First-principles data

[r²SCAN+SOC + Boltzmann transport with a constant mean free path] monoclinic ordered Zr0.5Ti0.5Te2 (space group #10), r2SCAN-relaxed structure, b < c < a (remark: not checked against measurements; without dispersion, so weakly bound layers or chains may lie too far apart): three-axis average of the transverse orbital MR at a field-mean free path product of 100 T nm = 3.6 %, three-axis average of the transverse orbital MR at a field-mean free path product of 1000 T nm = 98 %, orbital Δρ_∥/ρ_0 averaged over three axes at Bℓ = 100 T·nm = 1.2 %, orbital Δρ_∥/ρ_0 averaged over three axes at Bℓ = 1000 T·nm = 19 %
[r²SCAN + Boltzmann transport with a constant mean free path] tetragonal SrAu3Ge (space group #129), r2SCAN-relaxed structure (remark: not checked against measurements): three-axis average of the transverse orbital MR at a field-mean free path product of 100 T nm = 2.2 %, three-axis average of the transverse orbital MR at a field-mean free path product of 1000 T nm = 54 %, orbital Δρ_∥/ρ_0 averaged over three axes at Bℓ = 100 T·nm = 1.0 %, orbital Δρ_∥/ρ_0 averaged over three axes at Bℓ = 1000 T·nm = 22 %